formula	symmetry	method	result
orthorhombic AlBa3S4Br	Pnma	r2SCAN+rVV10	rms displacement along one axis at 298 K (Ba) 0.109 Å; rms displacement along one axis at 298 K (Al) 0.092 Å; rms displacement along one axis at 298 K (S) 0.117 Å; rms displacement along one axis at 298 K (Br) 0.119 Å
hexagonal Rh3YB2	P6/mmm	r2SCAN meta-GGA	rms displacement along one axis at 298 K (Y) 0.086 Å; rms displacement along one axis at 298 K (Rh) 0.074 Å; rms displacement along one axis at 298 K (B) 0.087 Å
tetragonal ordered Mg0.5Cd0.25Zn0.25S	I-42m	r2SCAN meta-GGA	rms displacement along one axis at 298 K (Mg) 0.110 Å; rms displacement along one axis at 298 K (Cd) 0.119 Å; rms displacement along one axis at 298 K (Zn) 0.110 Å; rms displacement along one axis at 298 K (S) 0.103 Å
orthorhombic NaKSe	Pnma	r2SCAN+rVV10	rms displacement along one axis at 298 K (K) 0.146 Å; rms displacement along one axis at 298 K (Na) 0.140 Å; rms displacement along one axis at 298 K (Se) 0.121 Å
γ-trisilicon tetranitride	-	r2SCAN meta-GGA	rms displacement along one axis at 298 K (Si) 0.045 Å; rms displacement along one axis at 298 K (N) 0.049 Å
AuOF	R-3	r2SCAN meta-GGA	rms displacement along one axis at 298 K (Au) 0.107 Å; rms displacement along one axis at 298 K (O) 0.115 Å; rms displacement along one axis at 298 K (F) 0.174 Å
DyP5	P21/m	r2SCAN meta-GGA	rms displacement along one axis at 298 K (Dy) 0.079 Å; rms displacement along one axis at 298 K (P) 0.083 Å
monoclinic Ca2TeO5	C2/c	r2SCAN meta-GGA	rms displacement along one axis at 298 K (Ca) 0.081 Å; rms displacement along one axis at 298 K (Te) 0.058 Å; rms displacement along one axis at 298 K (O) 0.087 Å
CsCl-type cobalt monosilicide	Pm-3m	r2SCAN meta-GGA	rms displacement along one axis at 298 K (Co) 0.064 Å; rms displacement along one axis at 298 K (Si) 0.065 Å
rhombohedral rubidium chlorate	R3m	r2SCAN meta-GGA	rms displacement along one axis at 298 K (Rb) 0.157 Å; rms displacement along one axis at 298 K (Cl) 0.131 Å; rms displacement along one axis at 298 K (O) 0.171 Å
rhombohedral RhCaSr3O6	R-3c	r2SCAN meta-GGA	rms displacement along one axis at 298 K (Sr) 0.076 Å; rms displacement along one axis at 298 K (Ca) 0.073 Å; rms displacement along one axis at 298 K (Rh) 0.057 Å; rms displacement along one axis at 298 K (O) 0.082 Å
IrTaO4	I41md	r2SCAN meta-GGA	rms displacement along one axis at 298 K (Ir) 0.050 Å; rms displacement along one axis at 298 K (Ta) 0.060 Å; rms displacement along one axis at 298 K (O) 0.072 Å
In3Se4	R-3m	r2SCAN+rVV10	rms displacement along one axis at 298 K (In) 0.122 Å; rms displacement along one axis at 298 K (Se) 0.114 Å
trigonal ZnMg2O3	P-3m1	r2SCAN meta-GGA	rms displacement along one axis at 298 K (Mg) 0.065 Å; rms displacement along one axis at 298 K (Zn) 0.071 Å; rms displacement along one axis at 298 K (O) 0.067 Å
monoclinic ScBiO4	P2/c	r2SCAN meta-GGA	rms displacement along one axis at 298 K (Bi) 0.059 Å; rms displacement along one axis at 298 K (Sc) 0.068 Å; rms displacement along one axis at 298 K (O) 0.081 Å
Ca3Ga2P4	Pnnm	r2SCAN meta-GGA	rms displacement along one axis at 298 K (Ca) 0.102 Å; rms displacement along one axis at 298 K (Ga) 0.088 Å; rms displacement along one axis at 298 K (P) 0.087 Å
orthorhombic Li2KAs	Pmmn	r2SCAN meta-GGA	rms displacement along one axis at 298 K (K) 0.167 Å; rms displacement along one axis at 298 K (Li) 0.143 Å; rms displacement along one axis at 298 K (As) 0.121 Å
PbSnTe2	R3m	r2SCAN+rVV10	rms displacement along one axis at 298 K (Pb) 0.136 Å; rms displacement along one axis at 298 K (Sn) 0.134 Å; rms displacement along one axis at 298 K (Te) 0.125 Å
monoclinic lanthanum dititanate	P21	r2SCAN meta-GGA	rms displacement along one axis at 298 K (La) 0.081 Å; rms displacement along one axis at 298 K (Ti) 0.067 Å; rms displacement along one axis at 298 K (O) 0.085 Å
tetragonal SnMgAg2Te4	I-4	r2SCAN+rVV10	rms displacement along one axis at 298 K (Ag) 0.193 Å; rms displacement along one axis at 298 K (Mg) 0.156 Å; rms displacement along one axis at 298 K (Sn) 0.129 Å; rms displacement along one axis at 298 K (Te) 0.145 Å
NaCl-type barium polonide	-	r2SCAN+rVV10	rms displacement along one axis at 298 K (Ba) 0.119 Å; rms displacement along one axis at 298 K (Po) 0.119 Å
orthorhombic HfCrAgS4	Imma	r2SCAN meta-GGA	rms displacement along one axis at 298 K (Ag) 0.120 Å; rms displacement along one axis at 298 K (Cr) 0.085 Å; rms displacement along one axis at 298 K (Hf) 0.105 Å; rms displacement along one axis at 298 K (S) 0.093 Å
α-aluminum orthoarsenate	-	r2SCAN meta-GGA	rms displacement along one axis at 298 K (Al) 0.097 Å; rms displacement along one axis at 298 K (As) 0.094 Å; rms displacement along one axis at 298 K (O) 0.124 Å
Zn2(BO3)(OH)	P21	r2SCAN meta-GGA	rms displacement along one axis at 298 K (Zn) 0.108 Å; rms displacement along one axis at 298 K (H) 0.173 Å; rms displacement along one axis at 298 K (B) 0.100 Å; rms displacement along one axis at 298 K (O) 0.119 Å
monoclinic Zn2CuF6	P21/c	r2SCAN meta-GGA	rms displacement along one axis at 298 K (Cu) 0.098 Å; rms displacement along one axis at 298 K (Zn) 0.097 Å; rms displacement along one axis at 298 K (F) 0.115 Å
cubic RhBiS	P213	r2SCAN meta-GGA	rms displacement along one axis at 298 K (Bi) 0.066 Å; rms displacement along one axis at 298 K (Rh) 0.064 Å; rms displacement along one axis at 298 K (S) 0.071 Å
tetragonal NbO5As	P4/n	r2SCAN meta-GGA	rms displacement along one axis at 298 K (Nb) 0.064 Å; rms displacement along one axis at 298 K (As) 0.069 Å; rms displacement along one axis at 298 K (O) 0.093 Å
hexagonal BeLuLa3S7	P63	r2SCAN meta-GGA	rms displacement along one axis at 298 K (La) 0.098 Å; rms displacement along one axis at 298 K (Lu) 0.085 Å; rms displacement along one axis at 298 K (Be) 0.104 Å; rms displacement along one axis at 298 K (S) 0.095 Å
trigonal Nb2Mn2Zn2O9	P-3c1	r2SCAN+U	rms displacement along one axis at 298 K (Zn) 0.104 Å; rms displacement along one axis at 298 K (Mn) 0.085 Å; rms displacement along one axis at 298 K (Nb) 0.067 Å; rms displacement along one axis at 298 K (O) 0.087 Å
orthorhombic ordered ZnSn0.5Si0.5N2	Pmn21	r2SCAN meta-GGA	rms displacement along one axis at 298 K (Zn) 0.070 Å; rms displacement along one axis at 298 K (Sn) 0.059 Å; rms displacement along one axis at 298 K (Si) 0.055 Å; rms displacement along one axis at 298 K (N) 0.065 Å
Zn2SiF8	C2/m	r2SCAN meta-GGA	rms displacement along one axis at 298 K (Zn) 0.093 Å; rms displacement along one axis at 298 K (Si) 0.079 Å; rms displacement along one axis at 298 K (F) 0.106 Å
rhombohedral Gd4Sr3O9	R3	r2SCAN meta-GGA	rms displacement along one axis at 298 K (Sr) 0.095 Å; rms displacement along one axis at 298 K (Gd) 0.072 Å; rms displacement along one axis at 298 K (O) 0.102 Å